Computed values

At the HSE06 hybrid DFT level, tetragonal iron tin sulfide (Fe$_{2}$SnS$_{4}$) (No. 79) shows a computed band gap of 2.1 eV.
At the HSE06+D3 level, monoclinic sodium hafnium selenide (Na$_{2}$HfSe$_{3}$) (No. 12) shows a computed band gap of 2.3 eV.
At the r²SCAN+D4 level, triclinic P$_{2}$H$_{3}$Br$_{3}$ (No. 2) shows a computed band gap of 3.0 eV.
According to HSE06 hybrid DFT, KPaOF4 (C2/m) has a computed band gap of 5.4 eV.
At the G0W0 with spin-orbit coupling level, tetragonal barium lutetium bismuth oxide (Ba$_{2}$LuBiO$_{6}$) (No. 87) shows a computed band gap of 3.6 eV.
According to HSE06 hybrid DFT, Na4Mg(C2)(CN2)2 (I4mm) has a computed band gap of 5.7 eV.
In the lab, AuIn2 (Fm-3m) shows a band gap of 0 eV (a metal, no gap). According to GGA-PBE, hexagonal Au-In compound AuIn$_{2}$ (No. 194) has a computed band gap of 0.0 eV.
According to GGA-PBE, rhombohedral Mg-Bi compound Mg$_{4}$Bi$_{3}$ (No. 161) has a computed band gap of 0.0 eV.